Calculations on gaseous Al(allyl)Me2 (name: (allyl)dimethylaluminium) with binary-encounter-Bethe (BEB) theory on Hartree-Fock orbitals with an ωB97M-V threshold (remark: not checked against measurements) yield a Maxwellian EII rate coefficient at kT_e = 2 eV of 5.2e-16 m³/s, a Maxwellian EII rate coefficient at kT_e = 3 eV of 3.8e-15 m³/s, a Maxwellian EII rate coefficient at kT_e = 5 eV of 2.3e-14 m³/s and a Maxwellian EII rate coefficient at kT_e = 10 eV of 1.2e-13 m³/s. With binary-encounter-Bethe (BEB) theory on Hartree-Fock orbitals with an ωB97M-V threshold, we obtain for gaseous AlF3(PMe3) (name: trifluoro(trimethylphosphine)aluminium) (remark: not checked against measurements) a Maxwellian EII rate coefficient at kT_e = 2 eV of 1.2e-16 m³/s, a Maxwellian EII rate coefficient at kT_e = 3 eV of 1.3e-15 m³/s, a Maxwellian EII rate coefficient at kT_e = 5 eV of 1.2e-14 m³/s and a Maxwellian EII rate coefficient at kT_e = 10 eV of 8e-14 m³/s. With binary-encounter-Bethe (BEB) theory on Hartree-Fock orbitals with an ωB97M-V threshold, we obtain for gaseous GaCpCl2 (name: dichloro(cyclopentadienyl)gallium) (remark: not checked against measurements) a Maxwellian EII rate coefficient at kT_e = 2 eV of 4.9e-16 m³/s, a Maxwellian EII rate coefficient at kT_e = 3 eV of 3.9e-15 m³/s, a Maxwellian EII rate coefficient at kT_e = 5 eV of 2.5e-14 m³/s and a Maxwellian EII rate coefficient at kT_e = 10 eV of 1.3e-13 m³/s. Calculations on gaseous BeBr (name: beryllium monobromide) with binary-encounter-Bethe (BEB) theory on Hartree-Fock orbitals with an ωB97M-V threshold (remark: not checked against measurements) yield a Maxwellian EII rate coefficient at kT_e = 2 eV of 3.6e-16 m³/s, a Maxwellian EII rate coefficient at kT_e = 3 eV of 2.4e-15 m³/s, a Maxwellian EII rate coefficient at kT_e = 5 eV of 1.3e-14 m³/s and a Maxwellian EII rate coefficient at kT_e = 10 eV of 5.6e-14 m³/s. With binary-encounter-Bethe (BEB) theory on Hartree-Fock orbitals with an ωB97M-V threshold, we obtain for gaseous IF7 (name: iodine heptafluoride) (remark: not checked against measurements) a Maxwellian EII rate coefficient at kT_e = 2 eV of 7e-18 m³/s, a Maxwellian EII rate coefficient at kT_e = 3 eV of 1.6e-16 m³/s, a Maxwellian EII rate coefficient at kT_e = 5 eV of 2.6e-15 m³/s and a Maxwellian EII rate coefficient at kT_e = 10 eV of 2.8e-14 m³/s. Calculations on gaseous Ru(Me-amd) (name: (N,N'-dimethylacetamidinato)ruthenium) with binary-encounter-Bethe (BEB) theory on Hartree-Fock orbitals with an ωB97M-V threshold (remark: not checked against measurements; its ionization threshold is unsure; Hartree-Fock's electronic state may differ from DFT's; a ground state's spin is unsure) yield a Maxwellian EII rate coefficient at kT_e = 2 eV of 1.8e-15 m³/s, a Maxwellian EII rate coefficient at kT_e = 3 eV of 8.9e-15 m³/s, a Maxwellian EII rate coefficient at kT_e = 5 eV of 4.1e-14 m³/s and a Maxwellian EII rate coefficient at kT_e = 10 eV of 1.7e-13 m³/s. Calculations on gaseous SnMe2Br2 (name: dibromodimethyltin) with binary-encounter-Bethe (BEB) theory on Hartree-Fock orbitals with an ωB97M-V threshold (remark: not checked against measurements) yield a Maxwellian EII rate coefficient at kT_e = 2 eV of 4.5e-16 m³/s, a Maxwellian EII rate coefficient at kT_e = 3 eV of 3.9e-15 m³/s, a Maxwellian EII rate coefficient at kT_e = 5 eV of 2.6e-14 m³/s and a Maxwellian EII rate coefficient at kT_e = 10 eV of 1.3e-13 m³/s. With binary-encounter-Bethe (BEB) theory on Hartree-Fock orbitals with an ωB97M-V threshold, we obtain for gaseous HfCpF2 (name: (cyclopentadienyl)difluorohafnium) (remark: not checked against measurements; Hartree-Fock's electronic state may differ from DFT's) a Maxwellian EII rate coefficient at kT_e = 2 eV of 8.5e-16 m³/s, a Maxwellian EII rate coefficient at kT_e = 3 eV of 4.6e-15 m³/s, a Maxwellian EII rate coefficient at kT_e = 5 eV of 2.3e-14 m³/s and a Maxwellian EII rate coefficient at kT_e = 10 eV of 1.1e-13 m³/s. Calculations on gaseous SF3Br (name: bromotrifluorosulfur) with binary-encounter-Bethe (BEB) theory on Hartree-Fock orbitals with an ωB97M-V threshold (remark: not checked against measurements) yield a Maxwellian EII rate coefficient at kT_e = 2 eV of 9.5e-17 m³/s, a Maxwellian EII rate coefficient at kT_e = 3 eV of 9.7e-16 m³/s, a Maxwellian EII rate coefficient at kT_e = 5 eV of 7.7e-15 m³/s and a Maxwellian EII rate coefficient at kT_e = 10 eV of 4.7e-14 m³/s. Calculations on gaseous AlF2 (name: aluminium difluoride) with binary-encounter-Bethe (BEB) theory on Hartree-Fock orbitals with an ωB97M-V threshold (remark: not checked against measurements) yield a Maxwellian EII rate coefficient at kT_e = 2 eV of 1.2e-16 m³/s, a Maxwellian EII rate coefficient at kT_e = 3 eV of 8e-16 m³/s, a Maxwellian EII rate coefficient at kT_e = 5 eV of 4.8e-15 m³/s and a Maxwellian EII rate coefficient at kT_e = 10 eV of 2.5e-14 m³/s. Calculations on gaseous BCl2(NMe2) (name: dichloro(dimethylamino)borane) with binary-encounter-Bethe (BEB) theory on Hartree-Fock orbitals with an ωB97M-V threshold (remark: not checked against measurements) yield a Maxwellian EII rate coefficient at kT_e = 2 eV of 2.6e-16 m³/s, a Maxwellian EII rate coefficient at kT_e = 3 eV of 2.3e-15 m³/s, a Maxwellian EII rate coefficient at kT_e = 5 eV of 1.7e-14 m³/s and a Maxwellian EII rate coefficient at kT_e = 10 eV of 9.6e-14 m³/s. Calculations on gaseous ZnH (name: zinc monohydride) with binary-encounter-Bethe (BEB) theory on Hartree-Fock orbitals with an ωB97M-V threshold (remark: not checked against measurements) yield a Maxwellian EII rate coefficient at kT_e = 2 eV of 4.3e-16 m³/s, a Maxwellian EII rate coefficient at kT_e = 3 eV of 2.3e-15 m³/s, a Maxwellian EII rate coefficient at kT_e = 5 eV of 1e-14 m³/s and a Maxwellian EII rate coefficient at kT_e = 10 eV of 3.8e-14 m³/s. Calculations on gaseous CoMe2 (name: dimethylcobalt) with binary-encounter-Bethe (BEB) theory on Hartree-Fock orbitals with an ωB97M-V threshold (remark: not checked against measurements; its ionization threshold is unsure; Hartree-Fock's electronic state may differ from DFT's) yield a Maxwellian EII rate coefficient at kT_e = 2 eV of 2.8e-16 m³/s, a Maxwellian EII rate coefficient at kT_e = 3 eV of 2.1e-15 m³/s, a Maxwellian EII rate coefficient at kT_e = 5 eV of 1.3e-14 m³/s and a Maxwellian EII rate coefficient at kT_e = 10 eV of 6.6e-14 m³/s. Calculations on gaseous GaF3(OMe2) (name: (dimethyl ether)trifluorogallium) with binary-encounter-Bethe (BEB) theory on Hartree-Fock orbitals with an ωB97M-V threshold (remark: not checked against measurements) yield a Maxwellian EII rate coefficient at kT_e = 2 eV of 3.8e-17 m³/s, a Maxwellian EII rate coefficient at kT_e = 3 eV of 5.7e-16 m³/s, a Maxwellian EII rate coefficient at kT_e = 5 eV of 6.2e-15 m³/s and a Maxwellian EII rate coefficient at kT_e = 10 eV of 4.9e-14 m³/s. Calculations on gaseous Cr(acac) (name: (acetylacetonato)chromium) with binary-encounter-Bethe (BEB) theory on Hartree-Fock orbitals with an ωB97M-V threshold (remark: not checked against measurements; Hartree-Fock's electronic state may differ from DFT's) yield a Maxwellian EII rate coefficient at kT_e = 2 eV of 1.6e-15 m³/s, a Maxwellian EII rate coefficient at kT_e = 3 eV of 6.9e-15 m³/s, a Maxwellian EII rate coefficient at kT_e = 5 eV of 2.9e-14 m³/s and a Maxwellian EII rate coefficient at kT_e = 10 eV of 1.2e-13 m³/s. With binary-encounter-Bethe (BEB) theory on Hartree-Fock orbitals with an ωB97M-V threshold, we obtain for gaseous AlCl3(NHMe2) (name: trichloro(dimethylamine)aluminium) (remark: not checked against measurements) a Maxwellian EII rate coefficient at kT_e = 2 eV of 2.8e-16 m³/s, a Maxwellian EII rate coefficient at kT_e = 3 eV of 2.9e-15 m³/s, a Maxwellian EII rate coefficient at kT_e = 5 eV of 2.2e-14 m³/s and a Maxwellian EII rate coefficient at kT_e = 10 eV of 1.2e-13 m³/s.